Q: What does PET-OMat-S (machine-learned potential) give for Nb7C3N4 (space group P-6m2)?
A: The enthalpy of formation is -0.8 eV/atom.

Task: estimate the HSEsol result for B4 magnesium sulfide.
Answer: calculated direct gap E<sub>g</sub>,dir 4.381 eV

Q: What does r2SCAN give for Al<sub>5</sub>GaFe<sub>4</sub> (110) (space group P4/mmm) (4.1 Å thick film)?
A: The calculated E<sub>gap</sub> is 0.0 eV.

Task: estimate the r2SCAN+D3(BJ) result for YMg<sub>5</sub> (101) (space group P4/mmm) (10.0 Å thick film).
Answer: vacuum work function 3.6 eV